Ag₂In₂GeS₆ (space group Cc, #9); HSEsol; computed smallest direct gap: 1.850 eV; vs experiment: band gap = 1.96 eV (monoclinic)
Cd2SeTe (space group P3m1), at 8 GPa; DFT (r2SCAN); computed smallest direct gap: 0.838 eV